Calculated properties

1. HfTi4N4 in C2/m, (201) face: r2SCAN+rVV10 surface energy σ 2.0 J/m²
2. BaZnO2 (barium zincate) in Cmcm, (150) face: DFT-r2SCAN surface energy σ 0.7 J/m²